First-principles data

## HfVI₆ (hafnium vanadium iodide) [C2/m], under biaxial strain of +0.75% in the (0001) plane
r²SCAN+D3(BJ) results
longest Hf–X distance (X = first-shell neighbor): 2.842 Å
strain along the (0001) plane normal: -0.105 %

## Zr-Pt-Ni compound ZrPt₂Ni [P4/mmm]
EAM (force field) results
remark: doubtful: it relaxed to a cell whose proportions differ from the given one's by over 8%
elastic stiffness coefficient c44: 51.24 GPa
Poisson's ratio (Voigt–Reuss–Hill average): 0.380
polycrystalline longitudinal elastic wave velocity v_l: 4.015 km/s
transverse sound velocity v_t of the polycrystalline aggregate: 1.767 km/s
θ_D from elastic constants: 237.1 K

## GeO2 [Pa-3]
DFT-LDA results
ω_max(Γ) of the simulation cell: 706.9 cm⁻¹

## W [P6/mmm]
MACE-MPA-0 (machine-learned potential) results
remark: without LO-TO splitting
ω_max(Γ): 141 cm⁻¹

## CuGePS [R3m]
PET-OMAD-S (machine-learned potential) results
elastic stiffness coefficient c44: 34.34 GPa
Poisson's ratio (Voigt–Reuss–Hill average): 0.310
polycrystalline longitudinal elastic wave velocity v_l: 5.455 km/s
transverse sound velocity v_t of the polycrystalline aggregate: 2.861 km/s
θ_D from elastic constants: 360.5 K

## CdCo₃O₄ (cadmium cobalt oxide) [R3m]
PBEsol+U results
remark: not the ground state
magnetic moment: 1.12 μ_B/atom

## TaAg2Ga3 [P4mm]
MACE-MPA-0 (machine-learned potential) results
atomic volume: 17.3 Å^3/atom

## YLuO₃ (yttrium lutetium oxide) [Pnma]
DFT (PBEsol) results
atomic volume: 13.3 Å^3/atom